AgHg2NpO6 (P-1)
functional: r2SCAN+rVV10
mean Bader charge (Ag): 0.75 e
mean Bader charge (Hg): 1.03 e
mean Bader charge (Np): 2.92 e
mean Bader charge (O): -0.96 e